Simulation summary

Task: estimate the r2SCAN result for K2Na4Te3 [I4/mmm].
Answer: ion-clamped dielectric constant (r²SCAN) 3.88

Q: What does PBE give for Au4V [I4/m]?
A: The D_calc is 16.15 g/cm³, the ΔE vs. competing phases is 5 meV/atom, the cohesive energy (E_coh) is 3.54 eV/atom and the density of states at the Fermi level is 0.96 per eV per atom.

Task: estimate the PBE result for SiO2 [I-43m].
Answer: D_calc 1.71 g/cm³, ΔE vs. competing phases 6 meV/atom and cohesive energy (E_coh) 6.38 eV/atom
When SiO2 (hexagonal quartz-like) is measured, the density is 2.65 g/cm³. When SiO2 (phase not stated) is measured, the cohesive energy is 6.41 eV per atom.

Task: estimate the r2SCAN+U+rVV10 result for CrCo2Br6 [Pc].
Answer: average volume per atom 24.5 Å^3/atom

Task: estimate the LDA result for W3Ba2K2O12 [P1].
Answer: magnetization M 0.00 μ_B/atom

Task: estimate the r2SCAN result for PaO2Cl [P21/c].
Answer: average volume per atom 18.5 Å^3/atom

Q: What does r2SCAN give for SnInPd2Rh2Mn2 [R-3m] (remark: the magnetic order is undecided)?
A: The magnetization M is 0.00 μ_B/atom.

Q: What does HSE06+D3 give for perite (BiPbO2Cl)?
A: The magnetization M is 0.00 μ_B/atom.

Task: estimate the r2SCAN result for HfBaRb2Ge2O8 [P-3m1].
Answer: theoretical band gap 4.39 eV

Task: estimate the r2SCAN result for Mn2SiO4 [I-42m].
Answer: maximum magnetic moment on an individual atom 4.02 μ_B, magnetization 0.00 T and ferromagnetic stabilization energy relative to the lowest competing magnetic order -83 meV per magnetic atom
Experiment gives Mn2SiO4 (tephroite, Pnma) an ordered moment of 4.33 μB (single crystal, for Mn, 20 K, M2 site, antiferromagnetic component, in applied magnetic field, polarized neutron diffraction).

Task: estimate the r2SCAN result for PtBeSi [F-43m].
Answer: ΔEf -0.51 eV/atom

Task: estimate the r2SCAN result for MgRh6P4 [P-6m2].
Answer: D_calc 8.42 g/cm³, ΔE vs. competing phases 32 meV/atom, cohesive energy (E_coh) 5.16 eV/atom and density of states at the Fermi level 0.40 per eV per atom

Task: estimate the r2SCAN+U result for MoZrBa2O6 [P42/mmc].
Answer: ΔEf -3.15 eV/atom

Q: What does r2SCAN+rVV10 give for Ba(OH)2·H2O [Pmc21]?
A: The K0 is 43 GPa.

Task: estimate the r2SCAN+rVV10 result for TaOF3 [R3m].
Answer: D_calc 5.19 g/cm³, ΔE vs. competing phases 69 meV/atom and cohesive energy (E_coh) 6.14 eV/atom

Task: estimate the HSEsol result for CuLi5Te3 [P3m1].
Answer: theoretical band gap 2.49 eV